{"formula": "cubic Laves phase Rh₂Ca", "case": "Ta replacing Ca, 1 in every 8 substituted", "xc": "vdW-DF", "remark": "doubtful: it includes the strain energy of another functional's geometry", "substitution energy E_sub [eV]": 1.44}
{"formula": "Hf4ZnAlN2", "sg": "P-6m2", "xc": "GGA-PBEsol", "remark": "without LO-TO splitting", "maximum zone-center phonon frequency (no LO-TO splitting) [1/cm]": 551}
{"formula": "ordered Ta₀.₂₅Nb₀.₇₅Ir₂", "sg": "P1", "xc": "OFR2", "remark": "doubtful: it includes the strain energy of another functional's geometry", "ΔEf [eV atom⁻¹]": -0.56}
{"formula": "ordered Y₂Co₂In₀.₅Ga₀.₅", "sg": "P4/m", "xc": "HSE", "remark": "doubtful: it relaxed to a cell whose proportions differ from the given one's by over 8%", "calculated band gap [eV]": 0.00}
{"formula": "SnNi₅", "sg": "R32", "case": "Co replacing Ni (next to 9 Ni and 3 Sn), 1 in every 20 substituted", "xc": "TM", "remark": "doubtful: the average over energy may be far from the value at the Fermi level itself, and can even change the other way", "electronic density of states near the Fermi level (within about 0.4 eV) [states/eV per atom]": 1.348}
{"formula": "MoFe3Co", "sg": "P1", "xc": "GGA-PBEsol", "longitudinal sound speed in the polycrystalline material [km/s]": 6.225, "S-wave velocity of the polycrystalline material [km/s]": 3.201, "elastic Debye temperature θD [K]": 469.4}
{"formula": "Ti₆BP₂", "sg": "P6̄2m", "case": "(101̄0) slab, thickness t = 11.3 Å", "xc": "GGA-PBEsol", "surface energy per unit area [J/m²]": 2.52}
{"formula": "CuAu₆Pd", "sg": "P4/mmm", "case": "neutral vacant Au site (next to 8 Au and 4 Pd), supercell of 32 atoms", "xc": "HSE", "electronic density of states near the Fermi level (within about 0.4 eV) [states/eV per atom]": 0.252}
{"formula": "PtNa₂Te₂", "sg": "Cmc2₁", "case": "(100) slab, thickness t = 7.8 Å", "xc": "r²SCAN", "nearest-neighbor distance averaged over all atoms [angstrom]": 2.773, "geometric slab thickness excluding atomic radii [angstrom]": 7.255, "shortest interatomic distance [angstrom]": 2.592}
{"formula": "macedonite (TiPbO₃)", "case": "Se replacing Ti, 1 in every 8 substituted", "xc": "HSE", "calculated largest eigenvalue gap in the neighborhood of the Fermi level [eV]": 3.376, "calculated HOMO-LUMO energy gap ΔEHL [eV]": 3.376}
{"formula": "Cd₃ZnMg₂SeSTe₄", "sg": "Cm", "xc": "MACE-MPA-0 (machine-learned potential)", "bulk modulus B [GPa]": 40}
{"formula": "In₂PdRhLa", "sg": "P4/nmm", "xc": "PET-OMAD-S (machine-learned potential)", "atomic volume [Å^3/atom]": 22.1}
{"formula": "Pd3Se4", "sg": "C2/m", "xc": "GGA-PBEsol", "bulk modulus B [GPa]": 94}
{"formula": "MnInScSe₃", "sg": "Cmcm", "case": "Hg replacing In, 1 in every 6 substituted", "xc": "GGA-PBEsol", "remark": "not the ground state", "electronic density of states near the Fermi level (within about 0.4 eV) [states/eV per atom]": 0.312, "spin polarization near the Fermi level [%]": -21.45, "net μ_spin per cell [Bohr magnetons]": 27.49, "largest atomic spin magnetic moment [Bohr magnetons]": 3.819}
{"formula": "AuPt₂CaO₆", "sg": "C2/m", "case": "S replacing O (3-fold site), 1 in every 18 substituted", "xc": "SevenNet-0 (machine-learned potential)", "substitution energy E_sub [eV]": 2.08}
{"formula": "IrLi₂Na₂O₄", "sg": "C2/m", "xc": "r²SCAN", "magnetization M [μB per atom]": 0.11}
{"formula": "GaCr₂C MAX phase", "case": "B replacing C, dopant: B, 25%", "xc": "HSE", "electronic density of states near the Fermi level (within about 0.4 eV) [states/eV per atom]": 0.245, "spin polarization near the Fermi level [%]": 19.54, "net μ_spin per cell [Bohr magnetons]": 20.08, "largest atomic spin magnetic moment [Bohr magnetons]": 2.800}
{"formula": "Mo₄W₃Ta₄", "sg": "C2/m", "case": "(110) slab, thickness t = 13.3 Å", "xc": "HSE12s", "calculated band gap [eV]": 0.00}
{"formula": "double perovskite CaHe₂ZrF₆", "case": "(110) slab, thickness t = 12.1 Å", "xc": "HSE", "surface energy per unit area [J/m²]": 0.52}
{"formula": "SnVS₄", "sg": "Imma", "case": "(110) slab, thickness t = 9.8 Å", "xc": "TM", "electronic density of states near the Fermi level (within about 0.2 eV) [states/eV per atom]": 0.285, "largest atomic spin magnetic moment [Bohr magnetons]": 1.320}
{"formula": "LuSeO₃F", "sg": "P2₁/m", "case": "(010) slab, thickness t = 6.9 Å", "xc": "HSE", "calculated band gap [eV]": 5.83}
{"formula": "NiIrTiSc", "sg": "F4̄3m", "case": "(110) slab, thickness t = 10.9 Å", "xc": "rev-vdW-DF2", "work function [eV]": 4.06}
{"formula": "Fe2Pd3Ni", "sg": "C2/m", "case": "(100) surface, 11.8 Å film", "xc": "EAM (force field)", "surface energy per unit area [J/m²]": 1.86}
{"formula": "orthorhombic perovskite GaYO₃", "case": "Zn replacing Ga, 1 in every 8 substituted", "xc": "GGA-PBEsol", "net μ_spin per cell [Bohr magnetons]": 1, "largest atomic spin magnetic moment [Bohr magnetons]": 0.156}